Computed values

With r²SCAN, we obtain for Ni-for-Al substitution at the coincidence-site-lattice interface of NiAl(110) with O-terminated α-quartz SiO2(0001) (substituting on the most open Al site, one antisite atom per 1.74 nm², matched at 15:8 surface cells, rotated by 30°, SiO2 strained by 2.9% and 0.8%) (remark: not checked against measurements; an idealized interface, with no sites tried inside the SiO2; the partner has distorted) an energy of the segregated solute minus that of the solute on a substitutional site in bulk NiAl of 0.42 eV. Calculations on a free-standing (011) film of 16 cation layers cut from polar orthorhombic (Pca21) ZrO2 (polar axis c, bare, faces named by its polarization as cut) with PBEsol on r2SCAN+rVV10 geometries (remark: not checked against measurements) yield an energy of the parent bulk crystal relative to the bulk monoclinic (P21/c) phase of 52.3 meV per cation. Calculations on the Ti-O pair (Ti on Al's site and interstitial O) in cubic aluminium (Al) [Fm-3m, no. 225] (supercell size: 108 sites) with RPBE on rescaled r2SCAN geometries (remark: not checked against measurements; takes r2SCAN's k-mesh correction, which is too large for this functional; the interaction reaches far, so further shells and periodic images may matter; only an order of magnitude, with no vibrational entropy) yield a common logarithm of the equilibrium pair formation constant at 100 °C (pairs over the product of unbound solutes, each normalised per host atom, at infinite dilution) of 2.4 and a common logarithm of the equilibrium pair formation constant at 400 °C (pairs over the product of unbound solutes, each normalised per host atom, at infinite dilution) of 1.8. Calculations on MoOI* → MoO* + I* on Mo(111) with harmonic transition-state theory on rev-vdW-DF2 (remark: this method missed its lab check on barriers) yield a log10(k_f/s⁻¹) at 200 °C of 6.5, a log10(k_f/s⁻¹) at 300 °C of 7.5, a log10(k_f/s⁻¹) at 400 °C of 8.2 and a base-10 logarithm of the per-site reverse rate constant in s⁻¹ at 300 °C and unit coverages of 7.0. Calculations on the 8-cation-layer free-standing (100) slab of NaCl-type MgO (Fm-3m) (2×2 cell, with 2 × (O replaced by 2 F) on each face per 35 Å² cell) with one-shot HSE06 on r2SCAN+rVV10 orbitals and geometries (remark: not checked against measurements) yield an E_surf (mean of both faces, relative to the crystal and free HF and H2O at 0 K) of -0.62 J m⁻², an energy relative to the bulk rock salt (Fm-3m) phase and free HF and H2O at 0 K of -84.6 meV per cation, an E_sub per substitution of 2 F for one O on the pristine slab, using HF and producing H2O (negative when energetically favoured) of -1.749 eV and a shift in bulk-based ionization potential from the bare-slab value (averaged over both surfaces) of 1.04 eV. With harmonic transition-state theory on rev-vdW-DF2, we obtain for Si(CH3)3(a) → Si(CH3)2(a) + CH3(a) on the nickel (111) surface (remark: this method missed its lab check on barriers) a log10(k_f/s⁻¹) at 200 °C of 8.8, a log10(k_f/s⁻¹) at 300 °C of 9.4, a log10(k_f/s⁻¹) at 400 °C of 9.7 and a base-10 logarithm of the per-site reverse rate constant in s⁻¹ at 300 °C and unit coverages of 7.2. Calculations on an extra sodium atom in compacted amorphous SiO2 (Fermi energy at midgap) with r2SCAN+rVV10 on r2SCAN geometries (remark: not checked against measurements; the glass is a bond-switching model) yield an equilibrium charge state of 1 e. With r2SCAN-D4//ωB97X-D3(BJ), we obtain for the gas-phase dissociation NHEt → NEt + H (parent molecule: ethylaminyl radical) (remark: not checked against measurements) a bond dissociation energy at 0 K of 3.57 eV. With HSE06, we obtain for B on Si's site next to interstitial C in diamond cubic Si [Fd-3m] (charge 0, spin 1/2, about C2v symmetry, nucleus: Si with 4 Si at 2.34 to 2.36 Å, 6.57 Å from the atom with the most spin, mean of 4 alike) a site spin magnetisation (Voronoi-cell integration) of 0.005 electrons, a N_s↑ − N_s↓ in the atom's PAW sphere of 0.001 electrons and a PAW-sphere p spin population of the atom of 0.001 electrons. With scalar-relativistic PBE0, we obtain for an isolated pair of neutral Rb and Lu atoms (lowest electronic state found, classical scattering by the repulsive part of the potential, by centre-of-mass energy) (remark: not checked against measurements) a cross section for momentum transfer at an energy of 100 eV of 5.15 Å², a cross section for momentum transfer at an energy of 300 eV of 3.20 Å², a cross section for momentum transfer at an energy of 1000 eV of 1.78 Å² and a cross section for momentum transfer at an energy of 3000 eV of 0.988 Å². Calculations on the reaction HfCp2Cl2 → Hf(C5H5)2Cl* + Cl* (HfCp2Cl2 = dichlorobis(cyclopentadienyl)hafnium) on Cu2O(100) with 5.6 bridging OH per nm² (a model of copper's native oxide) (1.43 nm² cell) with HSE06-D3(BJ)//r2SCAN+rVV10 (remark: r2SCAN+rVV10 missed its lab check on barriers) yield a ΔE‡ (from the adsorbed state) of 0.39 eV and an apparent barrier (transition state vs. separated reactants) of -1.06 eV. With transition-state theory on optB88-vdW//r2SCAN+rVV10, we obtain for the reaction [C4H12NSi]* + Mo(C6H6)2 → [C4H12NSi]Mo(C6H6)* + C6H6 at a full inhibitor layer of bis(dimethylamino)dimethylsilane (bound by SiMe2(NMe2)2 + H* → SiC4H12N* + C2H7N; 2.1 per nm²) on amorphous SiO2 surface bearing 4.1 OH groups per nm² (10 Pa gas pressure, 1.45 nm² cell) (remark: not checked against measurements; a structure isn't fully relaxed; from a constrained structure, not a true saddle; one patch of a glass that a learned potential made; the slab has a lower form; with estimated vibrations) a lg(r_net / s⁻¹) per site, competing pathways excluded, T = 150 °C of -18.3, a lg(r_net / s⁻¹) per site, competing pathways excluded, T = 250 °C of -14.2 and a lg(r_net / s⁻¹) per site, competing pathways excluded, T = 350 °C of -11.4. With LAK + Boltzmann transport with a constant mean free path, we obtain for rhombohedral CaIr3Si7 [R-3c, no. 167] (geometry optimized at the r²SCAN level) (remark: the same calculation in r2SCAN missed its lab check) a Hall carrier concentration n_H at 295 K (from the magnitude of the mean R_H) of 1.32 ×10²² cm⁻³ and a μ_H(295 K) per nm of mean free path of 1.50 cm2/V·s. Calculations on a 5-layer stack of BN in Ab Bc Ab Ca Ab stacking (registry given bottom first, anions in caps) with optB86b-vdW (remark: not checked against measurements) yield a vertical distance between the adjacent surface atomic planes of layers 1 and 2, counted from the bottom of 3.258 Å, a vertical distance between the adjacent surface atomic planes of layers 2 and 3, counted from the bottom of 3.250 Å, a vertical distance between the adjacent surface atomic planes of layers 3 and 4, counted from the bottom of 3.247 Å and a vertical distance between the adjacent surface atomic planes of layers 4 and 5, counted from the bottom of 3.255 Å. Calculations on an O atom (neighbours Ga at 1.95 Å (which has 5 O), Ga at 2.11 Å (4 O), In at 2.15 Å (5 O), In at 2.22 Å (5 O); 2.49 Å from the defect) at an O vacancy holding two H (charge 0; as two H on metals; the missing O was bonded to 3 In and 1 Ga; nearest metals Ga at 1.9 Å, In at 2.2 Å, In at 2.3 Å, In at 2.5 Å and In at 3.4 Å) in amorphous oxide of In and Ga in the atomic ratio 2:1 with r²SCAN (remark: such values missed their lab check; a learned potential made the glass; the sign means little, as η is near 1) yield a ¹⁷O QCC (C_Q) of -1.59 MHz and an EFG asymmetry parameter η of 0.97. Calculations on the gas-phase reaction IrCp(C4H6) → Ir(C4H6) + Cp (C4H6: butadiene) with a collision-limit estimate on PBE0-D3(BJ) (remark: not checked against measurements) yield a log10 of an upper bound on the high-pressure rate constant in s⁻¹ at 200 °C of -36.3, a log10 of an upper bound on the high-pressure rate constant in s⁻¹ at 300 °C of -26.3 and a log10 of an upper bound on the high-pressure rate constant in s⁻¹ at 400 °C of -19.3. With ωB97M-V/SMD//B3LYP-D4 with 12 explicit outer waters, we obtain for the aqueous equilibrium [Ce(H2O)9]⁴⁺ + NH3 ⇌ [Ce(NH3)(H2O)8]⁴⁺ + H2O (remark: this method missed its lab check; the method's mean absolute error on like measurements is 1.8 log units) a log10 of the complex formation constant at 25 °C of 1.1 and a standard reaction Gibbs energy at 25 °C of -6.3 kJ/mol. With r²SCAN, we obtain for an O atom (bonded to 2 Ga and 1 Zn; 2.74 Å from the defect) at an O vacancy holding one H (charge +1; as H on metal; the missing O was bonded to 2 In and 1 Ga; nearest metals Ga at 1.9 Å, In at 2.1 Å, In at 2.5 Å, Ga at 3.3 Å and In at 3.7 Å) in low-density amorphous structure of InGaZnO4 at 4.75 grams per cubic centimetre (remark: such values missed their lab check; a learned potential made the glass) a ¹⁷O QCC (C_Q) of 5.48 MHz and an EFG asymmetry parameter η of 0.56. With PBEsol, we obtain for non-polar orthorhombic (Pbcn) HfO2 with Mg on 6.25% of the cation sites and compensating vacancies on 3.12% of the O sites (stress-free, one quasi-random Hf30Mg2O62 cell) (remark: not checked against measurements) a ΔE relative to the polar Pca2_1 phase of 88.9 meV per formula unit. Calculations on Cp adsorbed on Al/Ni-terminated NiAl(110) precovered with 3.7 I per nm² (lateral cell area: 1.64 nm²) with r2SCAN+rVV10//rev-vdW-DF2 (remark: the same calculation in rev-vdW-DF2 missed its lab check on clean surfaces; the clean surface's cell may differ in width) yield an adsorption energy penalty vs. the clean surface (positive = weaker binding) of -0.11 eV. Calculations on the removal of one surface atom as Ru(g) on Br-covered Ru(0001) at a coverage of 1.3 Br atoms/nm², starting from the clean surface (A = 0.76 nm² per surface cell) with RPBE//r2SCAN+rVV10 (remark: not checked against measurements; an upper bound) yield a removal energy of the most easily removed site found, with surface species providing any ligands of 7.37 eV. Calculations on fcc-Ir(110) + 1 C adatom/cell (in-plane cell area 125 Å²) with r²SCAN (remark: not checked against measurements) yield a share of surface-reflected electrons that conserve k∥ of 0.77 and an electron band-switching probability on reflection of 0.30. Calculations on adsorbed Zn(C2H5)F on Rh(111) with RPBE//rev-vdW-DF2 (remark: the same calculation in rev-vdW-DF2 missed its lab check on binding energies; some starts fell apart, so it may be short-lived) yield a free energy of adsorption with harmonic vibrational contributions at 200 °C and 10 Pa of 0.86 eV, a free energy of adsorption with harmonic vibrational contributions at 300 °C and 10 Pa of 1.10 eV and a free energy of adsorption with harmonic vibrational contributions at 400 °C and 10 Pa of 1.34 eV. With ωB97M-V//ωB97X-D3(BJ), we obtain for the gas-phase dissociative ionization e⁻ + AlH2(nPr) → AlH2 + nPr⁺ (rearranged) + 2 e⁻ (remark: not checked against measurements) a thermodynamic energy threshold E_thr at 0 K of 10.44 eV.